First-principles data

At the transition-state theory on ωB97M-V//r2SCAN+rVV10 level, the reaction Si3H8 → SiH2(SiH3)* + SiH3* on OH-terminated amorphous HfO2 (6.7 OH nm⁻²) (surface cell area 1.19 nm², p = 10 Pa) (remark: r2SCAN+rVV10 missed its lab check on sticking probabilities; a higher saddle may lie on the way; a lower path may exist; one patch of a glass that a learned potential made; other bonds change too; the product can fall back, so it assumes a further step that takes 1 s; with estimated vibrations) shows a common logarithm of the net per-site reaction rate in s⁻¹ at 150 °C, competition from other reactions ignored of -7.9, a common logarithm of the net per-site reaction rate in s⁻¹ at 250 °C, competition from other reactions ignored of -9.3, a common logarithm of the net per-site reaction rate in s⁻¹ at 350 °C, competition from other reactions ignored of -10.2 and a common logarithm of the net per-site reaction rate in s⁻¹ at 450 °C, competition from other reactions ignored of -10.8.
According to transition-state theory on r2SCAN+rVV10, the reaction O-H* + HfCp(NMe2)3 → O-Hf(C5H5)(NMe2)2* + HNMe2 (HfCp(NMe2)3 = (cyclopentadienyl)tris(dimethylamido)hafnium) at a full inhibitor layer of (dimethylamino)dimethyl(octyl)silane (bound by SiMe2(nOct)(NMe2) + H* → SiC10H23* + C2H7N; 2.8 per nm²) on amorphous SiO2 with 4.1 OH per nm² (1.45 nm² cell, gas at 10 Pa) (remark: not checked against measurements; from a constrained structure, not a true saddle; one patch of a glass that a learned potential made; the final products' energy is unknown; the slab has a lower form; with estimated vibrations) has a common logarithm of the net per-site reaction rate in s⁻¹ at 150 °C, competition from other reactions ignored of -51.1, a common logarithm of the net per-site reaction rate in s⁻¹ at 250 °C, competition from other reactions ignored of -42.3 and a common logarithm of the net per-site reaction rate in s⁻¹ at 350 °C, competition from other reactions ignored of -36.3.
At the transition-state theory on rev-vdW-DF2//r2SCAN+rVV10 level, the reaction LaCp3 → C15H14La* + H* (by C-H scission; LaCp3 = tris(cyclopentadienyl)lanthanum) at a full inhibitor layer of butanethiol (bound by BuSH → C4H9S* + ½ H2; 6.1 per nm²), less one molecule per cell, on clean W(110) (surface cell area 1.48 nm², p = 10 Pa) (remark: not checked against measurements; from a constrained structure, not a true saddle; the final products' energy is unknown; the inhibitors move aside, over an unknown barrier; the reference layer relaxed to a lower form; the top may be a constrained point on the way into the layer; with estimated vibrations) shows a common logarithm of the net per-site reaction rate in s⁻¹ at 150 °C, competition from other reactions ignored of -44.0, a common logarithm of the net per-site reaction rate in s⁻¹ at 250 °C, competition from other reactions ignored of -36.1 and a common logarithm of the net per-site reaction rate in s⁻¹ at 350 °C, competition from other reactions ignored of -30.7.